DFT-r2SCAN predicts that YAu2Ga2 [I4/mmm] has a calculated electronic band gap of 0.00 eV.